tetragonal Sc4MgAu5 in P4/mmm
functional: r2SCAN
bulk resistivity times mean free path along the axis where the product is largest: 14.2 ×10⁻¹⁶ Ω m²